| Crystal | Symmetry | Case | Functional | Remark | Energy of substitution [eV] |
|---|---|---|---|---|---|
| Al1 N5 Sc2 Y2 | R3m | Ca substituting for Y (CaY) (site 1 of 2), 1 out of 6 | PET-OMAD-S (machine-learned potential) | - | 2.03 |
| C6 Hf5 Nb1 | P-3m1 | Sn substituting for Nb (SnNb), 1 out of 4 | r2SCAN | - | 5.49 |
| Al8 As7 Sb1 | C2 | Zn substituting for Al (ZnAl) (site 2 of 4), 1 out of 16 | r2SCAN+rVV10 | - | 1.28 |
| molybdenum mononitride | P63/mmc | C substituting for N (CN), 1 out of 16 | PET-MAD-S 1.6 (machine-learned potential) | - | 0.54 |
| C2 I1 Y3 | P-3m1 | P substituting for C (PC), 1 out of 8 | r2SCAN | - | -2.04 |
| Ga3AlSb4 | Pm | In substituting for Al (site 1 of 2), 1 in 4 | PBE | - | 0.16 |
| Al4 Ba1 Hf1 | F-43m | Ta substituting for Hf (TaHf), 1 out of 4 | r2SCAN | doubtful: it includes the strain energy of another functional's geometry | 1.41 |
| trigermanium tetranitride | I-43d | O substituting for N (ON), 1 out of 16 | PBE | - | -0.83 |